[r²SCAN, with independent particles] V7Co6 (R-3m): thin-film extinction coefficient (k) at λ = 193 nm = 2.44, thin-film refractive index (n) at λ = 193 nm = 0.82